Simulation summary

ScMgIn [P63/mmc]
functional: r2SCAN meta-GGA
reflectance trough wavelength: 570 nm
reflectivity at the bottom of the spectral dip: 53 %

InAgSeS [No. 9]
functional: r2SCAN+rVV10
bulk modulus divided by modulus of rigidity: 3.99
speed of sound (longitudinal): 3.59 km/s
shear-wave speed c$_{s}$: 1.56 km/s
mean acoustic wave velocity: 1.76 km/s
Debye temperature (Θ$_{D}$): 177 K
κ$_{L}$,min: 0.43 W/mK

FeCo3 [P4/nmm]
functional: r2SCAN meta-GGA
unscreened Drude plasma energy: 7.24 eV
minimum principal-axis bare plasma energy ħω_p,min: 6.85 eV
position of the lowest plasmon resonance: 15.64 eV
plasmonic quality factor −ε$_{1}$/ε$_{2}$ at 633 nm: 0.21
solar absorptance of an opaque sample: 33 %
luminous transmittance of a 10 nm thick film: 28 %

HfLa$_{3}$P$_{4}$ [No. 65]
functional: r2SCAN meta-GGA
number of electrons in occupied 5d states per La atom: 2.0
number of electrons in occupied 4f states per La atom: 0.2
occupied La 4f band centre relative to E$_{F}$: -2.03 eV
number of electrons in occupied 5d states per Hf atom: 2.7
number of electrons in occupied 3p states per P atom: 3.9
occupied P 3p band centre relative to E$_{F}$: -2.68 eV

Pb$_{2}$Nb$_{2}$O$_{15}$Se$_{4}$ [No. 15]
functional: HSE06 hybrid DFT
calculated lowest direct bandgap: 3.88 eV
calculated band-gap energy (incl. SOC): 3.82 eV
calculated min. direct gap (incl. SOC): 3.85 eV
measured: Pb2Nb2O15Se4 (monoclinic): band gap 3.15 eV

ScY$_{2}$K$_{3}$Se$_{6}$ [No. 12]
functional: HSE06 hybrid DFT
calculated electronic band gap: 2.60 eV

Pt$_{6}$Mg$_{2}$B [No. 123]
functional: r2SCAN meta-GGA
real part of the dielectric constant at a wavelength of 633 nm: -16
ε$_{2}$ at 633 nm: 36

C$_{7}$H$_{13}$N$_{3}$O$_{3}$ [No. 4]
functional: HSE06 hybrid DFT
calculated electronic band gap: 5.21 eV